- 4H-silicon carbide, magnesium incorporated on the silicon sublattice neighboring vanadium incorporated on the silicon sublattice, 4H structure, charge state -2, defect point group C1: r2SCAN meta-GGA mean Mg–C distance (defect Mg to 4 C neighbours) 2.086 Å, total spin magnetic moment 1 μB